Simulation summary

rVV10 run on ZnAt2 in P42/nmc finished: lowest zone-centre optic mode frequency (negative when imaginary) = 22.95 1/cm
MACE-MPA-0 (machine-learned potential) run on NaBVO4 in I-4, No. 82 finished: lowest zone-centre optic mode frequency (negative when imaginary) = 119.1 1/cm
PBEsol run on HfTa2Zr3N6 in P-6m2, No. 187 finished: lowest zone-centre optic mode frequency (negative when imaginary) = 64.27 1/cm, phonon-limited basal-plane resistivity at 300 K = 62.74 μΩ cm, electron-phonon mass enhancement parameter λ = 0.482, 300 K electron mean free path = 4.550 nm
MACE-MPA-0 (machine-learned potential) run on LaHgSbO in P4/nmm finished: lowest zone-centre optic mode frequency (negative when imaginary) = 38.40 1/cm